1. the fcc Rh(111) / about 10 Å of melt-quenched Ti3SiN4 / fcc Rh(111) junction, the lowest in energy of 3 small samples, listed from the bottom up, close-packed rows parallel, the two leads aligned: PBEsol (remark: the same calculation in r2SCAN missed its lab check; a learned potential made the glass) W<sub>sep</sub>,rigid at the weakest cut 4.13 J/m², relaxed work of separation at the weakest rigid cut 3.94 J/m², rigid work of separation between the lower Rh and the Ti<sub>3</sub>SiN<sub>4</sub> 4.63 J/m², rigid-cut work of separation, Ti<sub>3</sub>SiN<sub>4</sub>/upper Rh 5.18 J/m²
2. W/TaN/W trilayer of bcc W(110) and approximately 5 Å of TaN quenched from the melt, lowest-E of 3 small models, layers in order from the bottom up, parallel close-packed rows: PBEsol (remark: the same calculation in r2SCAN missed its lab check; a learned potential made the glass; the film has reacted with the leads) W<sub>sep</sub>,rigid at the weakest cut 4.72 J/m², relaxed work of separation at the weakest rigid cut 3.20 J/m², rigid work of separation between the lower W and the TaN 5.66 J/m², rigid-cut work of separation, TaN/upper W 6.49 J/m²